C$_{19}$H$_{13}$ClN$_2$O$_2$ in P-1 was studied in r2SCAN+rVV10, where its density-of-states mass of conduction electrons equals 6.6 m₀, its N$_C$ (300 K) equals 4.3e+20 cm^-3, its energy separation between the two lowest conduction bands equals 0.16 eV, its hole mass equals 22 m₀, its effective hole mass for density of states calculations equals 9.0 m₀ and its effective density of states at the valence band edge at room temperature equals 6.8e+20 cm^-3.

Within r²SCAN, Ag1 F3 Hg1 in R3c is found to have a splitting of the top two valence bands of 0.00 eV.

C1 N2 O3 Ti6 in C2/m was studied in r²SCAN, where its absorption cross section per unit volume of a small sphere in water from 400 to 700 nm equals 37 μm²/μm³ and its absorption cross section per unit volume of a small sphere in water from 700 to 1350 nm equals 3.3 μm²/μm³.

Within r²SCAN, Co1 Ru1 Si2 Zr1 in I-4m2 is found to have an unscreened free-carrier plasma energy ħω_p of 4.46 eV, a minimum unscreened plasma energy over polarizations of 3.83 eV, a lowest-energy plasmon of 19.84 eV, a plasmonic quality factor −ε$_1$/ε$_2$ at 633 nm of 0.05, a solar absorptivity of the opaque material of 45 % and a visible transmittance T$_{vis}$ at a film thickness of 10 nm of 29 %.

Within r2SCAN shifted to the HSE06 gap, Bi1 Ca1 F5 in P2$_1$/c is found to have a refractive index at 589 nm in a direction 11° from the a axis of 1.64, a real part of the refractive index for E ∥ b at 589 nm of 1.68 and a n at 589 nm along the indicatrix axis 13° from the crystallographic c axis of 1.68.

TiCu6Al6 in Immm was studied in r²SCAN, where its net magnetization equals 0.00 Bohr magnetons per atom.

Cl8 Cu2 Rb1 Th1 in P-1 was studied in r2SCAN+rVV10, where its density-of-states mass of conduction electrons equals 9.8 m₀, its N$_C$ (300 K) equals 7.7e+20 cm^-3, its gap to the next-higher conduction band in the same spin channel equals 2.76 eV, its hole mass equals 13 m₀, its effective hole mass for density of states calculations equals 11 m₀ and its effective density of states at the valence band edge at room temperature equals 8.8e+20 cm^-3.

Sn1 Y5 Zn2 in I4/mcm was studied in r²SCAN, where its Zn-site V$_{zz}$ equals -4.09 ×10²¹ V/m², its electric field gradient asymmetry η at the zinc nucleus equals 0.50, its unsigned quadrupole coupling constant (QCC) of Zn equals 12.1 MHz, its frequency of the uppermost Zn NQR line equals 3.47 MHz, its Sn-site V$_{zz}$ equals -4.73 ×10²¹ V/m² and its electric field gradient asymmetry η at the tin nucleus equals 0.00.

Cu3 Ni2 Ti3 in P-62m was studied in r²SCAN, where its mean Bader charge on titanium atoms equals 1.40 e, its mean Bader charge on nickel atoms equals -1.24 e and its mean Bader charge on copper atoms equals -0.57 e.

Al1 Bi2 Pd8 in C2/m was studied in r²SCAN, where its absorptive part of the interband relative permittivity at 3 eV equals 11 and its absorptive part of the interband relative permittivity at 5 eV equals 6.3.

Br12 Os1 Sr1 Y6 in R-3 was studied in r2SCAN+rVV10, where its average QTAIM atomic volume of Sr equals 19.2 Å3, its average QTAIM atomic volume of Y equals 16.2 Å3, its average QTAIM atomic volume of Os equals 37.8 Å3 and its average QTAIM atomic volume of Br equals 39.6 Å3.

Ca2 Nb1 O6 Sc1 in C2/m was studied in r²SCAN, where its E_above_hull equals 23 meV/atom, its atomisation energy per atom equals 6.57 eV per atom and its crystallographic density D$_x$ equals 4.23 g/cm^3.

Within r2SCAN+rVV10, Au1 Pt1 Te4 in C2/m is found to have an unscreened free-carrier plasma energy ħω_p of 4.79 eV, a minimum unscreened plasma energy over polarizations of 3.45 eV, a lowest-energy plasmon of 18.10 eV, a plasmonic quality factor −ε$_1$/ε$_2$ at 633 nm of 0.91, a solar absorptivity of the opaque material of 28 % and a visible transmittance T$_{vis}$ at a film thickness of 10 nm of 21 %.

Cr5 O8 Rb1 in C2/m was studied in r2SCAN+U, where its net magnetization equals 0.00 Bohr magnetons per atom.

Within r2SCAN+U, Sr$_2$Fe$_2$F$_{10}$·H$_2$O in Cmce is found to have a formation energy of -2.96 eV per atom.

YBi2MnO6 in P1 was studied in r2SCAN+U shifted to the HSE06 gap, where its RI (long-wavelength limit) equals 2.22, its optical dielectric constant equals 4.93, its index of refraction n for 589 nm light equals 2.30, its zero-frequency electronic birefringence Δn(0) equals 0.151, its birefringence at 589 nm equals 0.174 and its Abbe coefficient equals 21.

Within r²SCAN, Sr4LaZn5 in P4/mmm is found to have a mean Bader charge on strontium atoms of 1.23 e, a mean Bader charge on lanthanum atoms of 1.13 e and a mean Bader charge on zinc atoms of -1.21 e.

Within r2SCAN+rVV10, As3 Br4 P1 Sr8 in R-3m is found to have an in-plane (ab) hole effective mass of 2.3 m₀ and a c-axis hole effective mass of 4.8 m₀.

Cu1 Ni1 Sc1 Sn1 in F-43m was studied in r²SCAN, where its average QTAIM atomic volume of Sc equals 10.5 Å3, its average QTAIM atomic volume of Ni equals 15.9 Å3, its average QTAIM atomic volume of Cu equals 14.8 Å3 and its average QTAIM atomic volume of Sn equals 20.6 Å3.

Within r²SCAN, Sr2Ta2O5N in P4/mmm is found to have an absorption cross section per unit volume of a small sphere in water from 400 to 700 nm of 3.6 μm²/μm³ and an absorption cross section per unit volume of a small sphere in water from 700 to 1350 nm of 38 μm²/μm³.

Within r²SCAN, Ba1 Co1 In6 in P4/mmm is found to have an average QTAIM atomic volume of Ba of 29.1 Å3, an average QTAIM atomic volume of Co of 17.9 Å3 and an average QTAIM atomic volume of In of 27.2 Å3.

Br9 Cr2 Cs3 K1 in P-3m1 was studied in HSE, where its highest Cr on-site moment magnitude within atom-centered spheres equals 3.27 Bohr magnetons.

Within r2SCAN+rVV10, Ag2 Au1 Cl6 Pd1 in P1 is found to have a m$_e$* of 14.00 m₀.

MgPd5S in P4/mmm was studied in r²SCAN, where its Pd–S nearest-neighbor distance equals 2.45 Å and its Mg–Pd nearest-neighbor distance equals 2.79 Å.

Ir2 Mg1 Si2 in I4/mmm was studied in r²SCAN, where its 5d-projected local density of states at the Fermi level per eV per iridium atom equals 0.36 and its 3p-projected local density of states at the Fermi level per eV per silicon atom equals 0.21.

Cl8 Sn3 Sr1 in Pm-3m was studied in r2SCAN+rVV10, where its Sr-site V$_{zz}$ equals 0.00 ×10²¹ V/m², its Sn-site V$_{zz}$ equals -0.173 ×10²¹ V/m², its electric field gradient asymmetry η at the tin nucleus equals 0.00, its Cl-site V$_{zz}$ equals -2.64 ×10²¹ V/m², its electric field gradient asymmetry η at the chlorine nucleus equals 0.00 and its unsigned quadrupole coupling constant (QCC) of Cl equals 5.22 MHz.

Al1 Mg1 Zn1 Zr1 in Pmmm was studied in r²SCAN, where its formation energy equals -0.33 eV per atom.

Mg1 Ni1 O9 P2 Sn1 in Pnma was studied in r2SCAN+U, where its P–O nearest-neighbor distance equals 1.52 Å, its Sn–O nearest-neighbor distance equals 1.97 Å, its Mg–O nearest-neighbor distance equals 2.02 Å and its Ni–O nearest-neighbor distance equals 2.05 Å.

NaSeH in R3m was studied in r²SCAN, where its in-plane (ab) hole effective mass equals 0.95 m₀ and its c-axis hole effective mass equals 1.9 m₀.

Ag2 Au3 Cu2 in Cmmm was studied in r²SCAN, where its absorption cross section per unit volume of a small sphere in water from 400 to 700 nm equals 30 μm²/μm³ and its absorption cross section per unit volume of a small sphere in water from 700 to 1350 nm equals 1.7 μm²/μm³.

Co6OF11 in P1 was studied in r2SCAN+U shifted to the HSE06 gap, where its refractive index at 589 nm in a direction 44° from the a axis equals 1.59, its n at 589 nm along the indicatrix axis 37° from the crystallographic c axis equals 1.66 and its refractive index at 589 nm in a direction 46° from the a axis equals 1.94.

Within r²SCAN, In8 Ru1 Y2 in P4/mmm is found to have a mean Bader charge on yttrium atoms of 1.47 e, a mean Bader charge on ruthenium atoms of -0.91 e and a mean Bader charge on indium atoms of -0.25 e.